First-principles data

2H-aluminum nitride, Hf-for-Al substitution adjacent to a S-for-N substitution, charge +1, spin 1/2, about Cs symmetry, nucleus: N with 4 Al at 1.96 to 1.98 Å and 1 Hf at 2.40 Å, 2.4 Å from the atom with the most spin; r²SCAN on HSE06 geometries (remark: in a test radical the isotropic part was over 25% off the all-electron value); isotropic part of the nitrogen-14 hyperfine tensor 0.23 MHz; dipolar hyperfine coupling T of ¹⁴N (A∥ = A_iso + 2T) 0.96 MHz